First-principles data

Q: What does SCAN give for Nb4Mo2SiGe3 (Amm2, #38) (remark: doubtful: it includes the strain energy of another functional's geometry)?
A: The mixing energy relative to Nb2MoSi2 and Nb2MoGe2 in the P4/mbm structure is 1.456 meV atom⁻¹.

Q: What does SCAN give for Nb2MoSiGe (Pmc21) (remark: doubtful: it includes the strain energy of another functional's geometry)?
A: The mixing energy relative to Nb2MoSi2 and Nb2MoGe2 in the P4/mbm structure is 2.730 meV atom⁻¹.